| formula | symmetry | case | theory | remark | result |
|---|---|---|---|---|---|
| monoclinic PdSi6 | P21/m, No. 11 | - | DFT-r2SCAN | - | ΔEf -0.09 eV per atom |
| trigonal Ga2Mn3MoC2 | P3m1, No. 156 | double counting: fixed, bands: r2scan, kelvin: 600 | r²SCAN+DMFT at 600 K with a fixed double counting | - | minimum of the magnetic-ion character at the VBM and at the CBM (DMFT, 0 if gapless or if the gap is set by a wide band) 0.00 % |
| monoclinic Ga3O4 | C2/c, No. 15 | - | DFT-r2SCAN | - | volume per atom 11.1 Å³ per atom |
| PmUSn3 | P-4m2 | - | DFT-r2SCAN | - | density ρ 8.86 g/cm3; E_hull (compound itself excluded from the hull) 1 meV per atom; DOS at EF 0.72 per eV per atom |
| monoclinic ScFeSb2O6 | P21/c, No. 14 | - | r²SCAN+U+rVV10 | - | density ρ 5.23 g/cm3; E_hull (compound itself excluded from the hull) 39 meV per atom |
| trigonal CrGaMnCoN4 | P3m1, No. 156 | - | DFT-r2SCAN | - | density ρ 6.10 g/cm3; E_hull (compound itself excluded from the hull) 174 meV per atom; E_coh 4.53 eV per atom |
| TmY3Se3S3 | I213 | - | DFT-r2SCAN | - | bulk modulus B 62 GPa |
| monoclinic Cr5S8 | C2/m, No. 12 | - | DFT-r2SCAN | the magnetic order is undecided | maximum magnetic moment on an individual atom 2.60 μB; saturation magnetization 0.41 T; magnitude of the spin polarization at the Fermi level 99 %; energy by which FM order is favored over the best competing order 0.0 meV per magnetic atom |
| tetragonal Be2GeON2 | P-4m2, No. 115 | - | DFT-r2SCAN | - | density ρ 4.42 g/cm3; E_hull (compound itself excluded from the hull) 46 meV per atom; E_coh 5.44 eV per atom |
| Pt3S2 | P-3m1 | - | r²SCAN+rVV10 | - | magnetic moment 0.00 μB/atom |
| triclinic FeMnSi5 | P-1, No. 2 | - | DFT-r2SCAN | - | ΔEf -0.15 eV per atom |
| hexagonal GaNi3Si2 | P6/mmm, No. 191 | - | DFT-r2SCAN | - | bulk modulus B 175 GPa |
| Cr2Ge3O10 | Cm | - | r²SCAN+U+rVV10 | - | volume per atom 9.3 Å³ per atom |
| tetragonal Ca2Ba2Sb2O | I4/mmm, No. 139 | - | SCAN | - | computed min. direct gap 0.70 eV |
| monoclinic Sn2CuO3 | P21/c, No. 14 | - | r²SCAN+rVV10 | - | density ρ 7.07 g/cm3; E_hull (compound itself excluded from the hull) 60 meV per atom; E_coh 4.68 eV per atom; DOS at EF 0.10 per eV per atom |
| triclinic NbZrO4 | P-1, No. 2 | - | DFT-r2SCAN | - | ΔEf -3.21 eV per atom |
| tetragonal PbF4 | I4/mmm, No. 139 | reaction: cathode_Li | the RPA on a reaction (on r²SCAN's orbitals, with some energies from r²SCAN) | from its rivals | average potential for lithium uptake down to 1.5 V in the random phase approximation 3.96 V |
| rhombohedral Al2Au5SrAs | R3m, No. 160 | - | DFT-PBEsol | - | volume per atom 20.1 Å³ per atom |
| trigonal Ir4CoMn3 | P-3m1, No. 164 | - | DFT-r2SCAN | - | ΔEf -0.23 eV per atom |
| monoclinic Ti2Zn2O5 | C2/m, No. 12 | - | r²SCAN+U | - | volume per atom 11.9 Å³ per atom |
| orthorhombic MnBeF6 | Imm2, No. 44 | - | DFT-r2SCAN | - | computed bandgap energy 2.96 eV |
| tetragonal GaIn2Hf3 | I4mm, No. 107 | - | DFT-r2SCAN | - | magnetic moment 0.00 μB/atom |
| orthorhombic ZrScYO5 | Cmc21, No. 36 | - | DFT-r2SCAN | - | computed min. direct gap 5.15 eV |
| rhombohedral TlSbTe2 | R-3m, No. 166 | - | r²SCAN+rVV10 | - | volume per atom 33.1 Å³ per atom |